DFT results

Pd2SiSr2 (C2/c, No. 15) by r²SCAN+rVV10 -> volume 23 Å³ per atom